DFT results

Compound & Case & Theory & Remark & Result \\
\hline
bare Ge(100), with buckled dimers (p(2×2)) & surface Ge atom (bonded to 3 Ge, and to Cl of the adsorbate; 0.5 Å below the adsorbate-free surface's top heavy atom; one of 2 alike) beside the adsorbed product of the step MoO2Cl* → MoO2* + Cl* (earlier: MoO2Cl2 dissociates at its bond to Cl), coverage 0.78 per nm² & r2SCAN ΔSCF on r2SCAN+rVV10 geometries & its lab check passed, but had no case like this; a 3p hole stands in for the 3d one; the product may have lower forms & Ge 3d5/2 binding energy (referenced to the vacuum level of the adsorbate-free surface, calibrated to one measured line) 34.32 eV; Ge 3d5/2 chemical shift referenced to the substrate's own Ge 3d5/2 line 0.52 eV; Ge 3d5/2 XPS shift due to initial-state effects, measured from the substrate's own peak 0.30 eV; ΔBE_final(Ge 3d5/2) vs. substrate peak 0.22 eV \\
adsorbate-free TiN(100) & ordered monolayer of the sulfonic acid C4H10O3S (R-SO3H → RSO3* + ½ H2, R = butyl) & optB88-vdW on rev-vdW-DF2 geometries & not checked against measurements; a small difference, which magnifies errors & grafting energy per additional molecule between grafting densities of 3.20 and 3.74 nm⁻² (negative = favourable) -2.5 eV; grafting energy per additional molecule between grafting densities of 3.74 and 4.48 nm⁻² (negative = favourable) -3.3 eV \\
layered hexagonal phase of GaN containing strontium at 4.17% and zirconium at 4.17% of the cation sites, constrained to stay flat & fully relaxed, single Ga44Sr2Zr2N48 SQS & r2SCAN+rVV10 & - & effective coordination number of nitrogen 3.5; average first-shell bond length of N 1.957 angstrom \\
Y/P co-substituted HfO2 (monoclinic, P21/c) with cation fractions of 6.25% and 6.25%, respectively & fully relaxed, single Hf28Y2P2O64 SQS & r2SCAN+rVV10 & - & mean net Bader charge of Y 2.24 e; mean net Bader charge of Hf 2.72 e; mean net Bader charge of P 3.86 e; mean net Bader charge of O -1.38 e \\
the reaction Ir(MeCp)(chd)* → Ir(cyclo[CH2CHCHCHCHCH])(MeCp)* + H* on Ir(211) precovered with 7.7 O per nm² & 1.82 nm² cell, chd: 1,3-cyclohexadiene & optB88-vdW//rev-vdW-DF2 & the same calculation in rev-vdW-DF2 missed its lab check on clean surfaces' barriers; the barrier may be far too high, as the path may not begin at the reactant's lowest pose; it binds differently on the clean surface; the clean surface's value is doubtful & difference in gas-referenced transition-state energy between the covered and clean surfaces (covered − clean) 2.76 eV \\
w-AlN & H in an interstitial position adjacent to a Ti-on-Al substitution, N↑ − N↓ equivalent to 0 μB at q = +2 and 1 μB at q = +1, higher-lying local minimum at q = +2 & HSE06 & one charge is never the lowest (negative U); the pair isn't bound at some charges; such values missed their lab check & full width at half maximum of the emission band at 0 K for electron capture at charge +2 0.61 eV; FWHM at 0 K of the luminescence from hole capture by a centre of charge +1 0.59 eV \\
Ru(acac) adsorbed on Al-terminated RuAl(100) precovered with 13.6 O per nm² & 1.61 nm² cell, acac: acetylacetonate & RPBE//rev-vdW-DF2 & the same calculation in rev-vdW-DF2 missed its lab check on clean surfaces; the surface itself rearranges; the layer rearranges into a lower form than its reference; an adsorbed atom has sunk below the surface; the layer has a lower arrangement that the search missed; the search may have missed a lower arrangement of the layer; may include a further rebuilding of the surface & reaction energy to form it from solid ruthenium and gaseous CH4, H2O and H2 6.05 eV \\
diamond cubic Si & Mn in an interstitial position adjacent to Ga at a substitutional site, M_tot = 5 μ_B at q = +1, M_tot = 4 μ_B at q = 0 & HSE06 & the carrier changes its orbital on the way; such barriers missed their lab check, and real ones can be far lower & ΔEb for e⁻ capture (Marcus), initial charge state +1 0.10 eV; Marcus-theory energy barrier to hole capture, initial charge 0 2.06 eV \\